Q: What does RPBE//rev-vdW-DF2 give for the elementary step O2* → 2O* on Ru(10-15) with an O precoverage of 8.9 × 10¹⁴ atoms/cm² (1.35 nm² cell) (remark: not checked against measurements; the layer rearranges into a higher form than its reference, and a lower one may exist; the search may have missed a lower arrangement of the layer)?
A: The reaction energy for separately adsorbed reactants and products is -2.04 eV.

Q: What does rev-vdW-DF2 give for the reaction Al(CH3)2* → Al(CH3)* + CH3* on Al/Rh-terminated RhAl(110) precovered with 8.9 C per nm² (1.01 nm² cell) (remark: this method puts whole depositions too far uphill; the surface itself rearranges; the layer rearranges into a lower form than its reference; the layer has a lower arrangement that the search missed; may include a further rebuilding of the surface; the layer is metastable)?
A: The reaction energy for separately adsorbed reactants and products is -0.47 eV.

Task: estimate the r2SCAN+rVV10 result for the etch step (*Si)CH3 + *Si-H → *Si-*Si + CH4(g) (CH4 leaving, with a neighbour's H; once the site has reacted with 2 H2) on 4H-SiC(000-1) with a monolayer of H (one on each outermost C atom) (0.98 nm² cell) (remark: this method missed its lab check on desorption; may include the relief of strain in an etched pit; on the hexagonally stacked one of this polytype's two terraces; other bonds change too).
Answer: ΔE_rxn (to separated products) -0.73 eV and desorption energy E_des of the volatile product 0.16 eV

Q: What does rev-vdW-DF2 give for the reaction Al(CH3CH(CH2)CH3)2(hfac)* → Al(CH3CH(CH2)CH3)2* + hfac* on Al/Cu-terminated θ-CuAl2(101) (hfac: hexafluoroacetylacetonate) (remark: this method puts whole depositions too far uphill; the surface itself rearranges)?
A: The reaction energy for separately adsorbed reactants and products is 0.43 eV.

Task: estimate the RPBE//r2SCAN+rVV10 result for the reaction In(CH3)2* → InCH3* + CH3* (decomposition of an adsorbed fragment; the group's CH3 moves to a surface Ga atom that is three or more bonds from its site, and its In atom bonds to a surface Ga atom that is three or more bonds from its site) at two bonded surface atoms (Ga-CH3 and P-In(CH3)2) on GaP (110) surface, otherwise clean (1.25 nm² cell) (remark: not checked against measurements).
Answer: net energy change on reaction, ΔE 0.28 eV and E_rxn to the product, at the best site located -0.79 eV

Q: What does r2SCAN+rVV10//rev-vdW-DF2 give for the reaction Ti(CH3)2Cp2* → Ti(CH3)2(Cp)* + (Cp)* on Si/Ti-terminated Ti5Si3(0001) (remark: this method puts whole depositions too far uphill; run without spin, with rev-vdW-DF2's change with spin added; the program warned about an electronic state)?
A: The reaction energy for separately adsorbed reactants and products is -2.44 eV.

Task: estimate the r2SCAN+rVV10 result for the reaction Ti(OiPr)4 → Ti(OiPr)3* + OiPr* (dissociative adsorption) on clean TiN(100) (1.16 nm² cell) (remark: not checked against measurements; a structure isn't fully relaxed).
Answer: E_rxn (product vs. separated reactants) -3.35 eV

Task: estimate the RPBE//r2SCAN+rVV10 result for the etch step (*N)(*O)2Si(NH2) + HCl(g) → (*N)(*O)SiCl(NH2) + *OH (HCl breaking the Si-O back bond) on amorphous Si2N2O surface bearing 1.7 NH2 groups, 3.4 OH groups and 3.4 NH groups per square nanometer (at the Si that starts bonded to O at 1.63, O at 1.64, N at 1.71 and N at 1.72 Å, whose 1.63 Å bond breaks, 1.18 nm² cell) (remark: not checked against measurements; its edge-sharing tetrahedra may be unusually reactive; one patch of a glass that a learned potential made; one site of one small amorphous model; the surface is metastable, as it has a lower form).
Answer: energy of reaction (infinitely separated reactants to product) 0.69 eV